First-principles data

We ran WC on MgGeSb2O8 in C2/m, #12 (remark: doubtful: it includes the strain energy of another functional's geometry) and found that its formation energy from the elements is -1.36 eV/atom.

When VRh3 in Pm-3m (+2.4% uniaxial strain along [001], other dimensions held) is calculated with r2SCAN, the lowest optical phonon frequency at Γ (imaginary shown as negative) is 93.82 cm-1.